Simulation summary

formula	symmetry	case	observed	method	remark	result
monoclinic zirconia(010) surface	-	film thickness 5.2 Å	ZrO2 (phase not stated): electron affinity 2.07 eV	DFT (PBE)	-	electron affinity χ 1.73 eV
ScGaO3 (scandium gallium oxide)	R3c, rhombohedral	-	-	DFT (PBEsol)	-	mass per unit volume 5.088 g cm⁻³; mean nearest-neighbor separation 1.960 angstrom; unit-cell edge length a 5.173 angstrom; c-axis lattice parameter 13.75 angstrom; average nearest-neighbor distance around Ga (CN = 6) 2.022 angstrom
β-silicon nitride	P63/m, hexagonal	C_N defect (site 2 of 2), substituted fraction x = 1/16	-	DFT (PBE)	-	unit-cell edge length a 7.723 angstrom; c-axis lattice parameter 2.920 angstrom; mean dopant-site bond length (CN = 3) 1.824 angstrom; volume change per atom 1.448 %
NbMoS4 (niobium molybdenum sulfide)	Cm, monoclinic	nanosheet, 1-layer-thick film	-	PBE+D3(BJ)	-	density of states N(E) averaged over approximately EF ± 0.2 eV 0.490 states/eV per atom
K3CsSe2S4	Cm, monoclinic	-	-	PET-OMAD-S+D3(BJ) (machine-learned potential)	-	K0 24 GPa
carbon	-	As_C defect in a sheet, substituted fraction x = 1/32	-	DFT-LDA	doubtful: the moment doesn't fit the electron count, so bands are partly filled on this k-mesh	net magnetic moment of the simulation cell (spin only) 0.523 μB; largest single-site spin moment (m_max) 0.036 μB
CuLiClBr	P3m1, trigonal	-	-	PET-MAD-S 1.6 (machine-learned potential)	-	c44 7.67 GPa; Poisson's ratio νH in the Hill approximation 0.381; speed of sound (longitudinal, polycrystalline) 3.756 km/s; isotropic aggregate VS 1.649 km/s; Debye temperature from elastic constants 199.7 K
η-AuSn4	Ccce	(001) surface, 6.7 Å film	-	DFT (PBE)	-	surface energy γ 0.42 J m-2
CdCs4AsP(11-20) surface	R3m, rhombohedral	film thickness 15.5 Å	-	HSE06@PBE	-	calculated band gap 0.96 eV
In3P2As(11-20) surface	P3m1, trigonal	film thickness 8.4 Å	-	r2SCAN meta-GGA	-	surface energy γ 0.64 J m-2
intermetallic Fe6PtAu	P4/mmm, tetragonal	neutral V_Fe defect (next to 8 Fe and 4 Pt), 32-atom host supercell	-	DFT (PBEsol)	-	density of states N(E) averaged over approximately EF ± 0.4 eV 1.039 states/eV per atom; spin polarization near EF -49.07 %; net magnetic moment of the simulation cell (spin only) 62.49 μB; largest single-site spin moment (m_max) 2.711 μB
m-hafnium oxide(010) surface	-	film thickness 5.2 Å	-	DFT (PBE)	-	mean nearest-neighbor separation 1.981 angstrom; film thickness t from the outermost nuclear positions 4.148 angstrom; min. internuclear distance 1.935 angstrom
W3Ge2Si4(100) surface	C2/m, monoclinic	film thickness 12.0 Å	-	PET-OMat-S (machine-learned potential)	-	surface energy γ 1.83 J m-2
Na2MgCl4 (sodium magnesium chloride)	Pbam, orthorhombic	(100) face, film thickness 17.2 Å	-	HSE06@PBE	-	calculated Eg^dir 5.234 eV
Ta3VSe8 (tantalum vanadium selenide)	C2/m, monoclinic	nanosheet, N = 2 layers	-	PBE+D3(BJ)	-	mean nearest-neighbor separation 2.521 angstrom; thickness between the outermost atoms 9.706 angstrom; average spacing between adjacent layers 6.307 angstrom
Hf3N2 (hafnium nitride)	C2/m, monoclinic	-	-	rSCAN	-	density of states N(E) averaged over approximately EF ± 0.4 eV 0.291 states/eV per atom